{"formula": "Ir(111) + 3.9 O nm⁻² (terrace)", "case": "etch step *IrO + *O → IrO2(g) (the Ir is an adatom, and takes O from the terrace), 1.02 nm² cell", "xc": "r2SCAN+rVV10", "remark": "not checked against measurements; a higher saddle may lie on the way", "ΔE‡ [eV]": 0.85, "E_a,rev (from the adsorbed products) [eV]": 0.51}
{"formula": "amorphous Al2O3 with 7.2 OH per nm²", "case": "reaction O-H* + SiMe3(NMe2) → O-SiMe3* + HNMe2 (SiMe3(NMe2) = (dimethylamino)trimethylsilane), 1.11 nm² cell", "xc": "optB88-vdW//r2SCAN+rVV10", "remark": "r2SCAN+rVV10 missed its lab check on barriers; a higher saddle may lie on the way; one patch of a glass that a learned potential made; the saddle may be that of another motion; the slab has a lower form", "ΔE‡ (from the adsorbed state) [eV]": 0.76, "saddle-point energy relative to the isolated reactants [eV]": -0.51}
{"formula": "otherwise hydrogen-terminated Si(001) 2x1 surface with rebonded SB-type steps", "case": "reaction Si2H6(g) → Si2H5* + H* (dissociative adsorption; Si2H5 goes to the Ge atom and H to the Si atom) at two neighbouring rebonded atoms at a step's foot (bare Si and bare Ge), 4.73 nm² cell", "xc": "HSE06-D3(BJ)//r2SCAN+rVV10", "remark": "r2SCAN+rVV10 missed its lab check on barriers", "transition-state energy relative to the adsorbed state [eV]": 0.14, "energy of the transition state above the separated reactants [eV]": -0.59, "ΔE‡_rev [eV]": 2.05, "overall kinetic barrier (largest cumulative energy climb between any state and a later one) [eV]": 0.14}
{"formula": "H-covered diamond(001)-2×1", "case": "reaction H(g) + H* → H2(g) (abstraction by a radical) at a surface C atom, 1.01 nm² cell", "xc": "rev-vdW-DF2//r2SCAN+rVV10", "remark": "r2SCAN+rVV10 missed its lab check on barriers", "transition-state energy relative to the adsorbed state [eV]": 0.10, "energy of the transition state above the separated reactants [eV]": -0.01, "activation energy of the reverse reaction starting from the adsorbed products [eV]": 0.18, "effective energy barrier including the desorption step (largest climb from any state to any later state) [eV]": 0.10}